Al7As4Sb3 [R3m] (-1.5% isotropic strain within the (0001) plane) was studied in DFT-PBE, where its electron effective mass m* equals 0.10 m_e. Ta2O5 [Cmmm] (-0.8% biaxial strain in the (001) plane) was studied in DFT-PBEsol (remark: doubtful), where its electron effective mass m* equals 0.37 m_e. Within PW91, cubic perovskite barium titanium oxide is found to have an electron effective mass m* of 0.64 m_e. As measured, BaTiO3 (P4mm) has an electron mass of 6.5 m_e (n-type). Within DFT-PBEsol, In4Ga3BN8 [Pm] is found to have an electron effective mass m* of 0.08 m_e. Within DFT-PBEsol, Y2GeSiO7 [Cm] is found to have an electron effective mass m* of 0.47 m_e. BaPbTi2O6 [P4/mmm] (fixed SrPbTi2O6 cell) was studied in DFT (r2SCAN) (remark: doubtful), where its electron effective mass m* equals 0.67 m_e. Within r²SCAN+rVV10, GeBiSbTe4 [R-3m] is found to have an electron effective mass m* of 0.13 m_e. YGaAl4N6 [Cm] was studied in DFT-PBEsol, where its electron effective mass m* equals 0.27 m_e.